Simulation summary

| Formula | Space group | System | Theory | Remark | Formation energy [eV] |
|---|---|---|---|---|---|
| CdZn$_4$Se$_2$Te$_3$ | Cm | $\mathrm{Vac_{Se}}$ (q = 0) (next to 2 Cd and 2 Zn), vs. pure elements, 30 atoms/cell | DFT-PBEsol | - | 2.9 |
| Mg$_2$Rh$_2$Si | P4/mbm | $\mathrm{C_{i}}$ (q = 0), vs. pure elements, 40 atoms/cell | BEEF-vdW | doubtful: it includes the strain energy of another functional's geometry | 1.6 |
| LaRh2P2 | P3221 | neutral P interstitial, 30-atom cell, from the pure elements | SevenNet-0 (machine-learned potential) | - | 1.1 |
| CuNi$_2$TeO$_6$ | R3 | $\mathrm{Vac_{Ni}}$ (q = 0) (site 2 of 2), vs. pure elements, 40 atoms/cell | r²SCAN+rVV10 | doubtful: the run may have ended in a false, metastable or unconverged electronic or spin state | 2.7 |
| TaNb2ReS8 | Imm2, no. 44 | neutral antisite Re on the S sublattice (site 2 of 4), 24-atom host supercell, chemical potentials taken from the elemental phases | rev-vdW-DF2 | doubtful: it includes the strain energy of another functional's geometry | 4.7 |
| ZrTi$_3$NbN$_5$ | R3m | $\mathrm{Vac_{N}}$ (q = 0) (site 2 of 5), vs. pure elements, 40 atoms/cell | DFT (r2SCAN) | - | 3.0 |
| ordered Ta$_{0.5}$Nb$_{0.5}$C | P$\bar{1}$ | $\mathrm{Vac_{C}}$ (q = 0) (site 3 of 5), vs. pure elements, 32 atoms/cell | PET-OMat-S (machine-learned potential) | - | 0.2 |
| Ca3Au4Zn7 | P-1 | neutral Zn-on-Au antisite (5-fold site), 28-atom cell, from the pure elements | BEEF-vdW | doubtful: it includes the strain energy of another functional's geometry | 0.8 |
| TaCu$_2$Zn$_3$ | P4/mmm | $\mathrm{Zn_{Ta}}$ (q = 0), vs. pure elements, 24 atoms/cell | DFT (LDA) | doubtful: it includes the strain energy of another functional's geometry | 0.7 |
| CaMg$_6$Cu$_6$ | P6/mmm | $\mathrm{Ca_{Mg}}$ (q = 0) (12-fold site), vs. pure elements, 39 atoms/cell | DFT (r2SCAN) | - | 1.3 |
| CdHgC$_4$N$_4$S$_4$ | P1 | $\mathrm{C_{i}}$ (q = 0), vs. pure elements, 28 atoms/cell | SOGGA | doubtful: it includes the strain energy of another functional's geometry | 2.6 |
| TaWSSe3 | P-6m2 | neutral Se vacancy (site 2 of 3), 36-atom cell, from the pure elements | optB88-vdW | doubtful: it includes the strain energy of another functional's geometry | 2.4 |
| Sc3Ga3Al2N8 | P-4 | neutral Sc-on-Ga antisite (site 2 of 2), 32-atom cell, from the pure elements | SevenNet-0 (machine-learned potential) | - | -2.1 |
| HfNbTi2O8 | Immm | neutral Hf-on-Ti antisite, 36-atom cell, from the pure elements | hybrid DFT (HSE06) | doubtful: it includes the strain energy of another functional's geometry | -1.2 |
| Sc$_6$Al$_2$CO | Fm$\bar{3}$m | $\mathrm{Vac_{Sc}}$ (q = 0), vs. pure elements, 30 atoms/cell | DFT-PBEsol | - | 3.0 |
| ZrRu$_2$Sn | P4/mmm | $\mathrm{O_{i}}$ (q = 0), vs. pure elements, 32 atoms/cell | BLYP | doubtful: it includes the strain energy of another functional's geometry | -0.2 |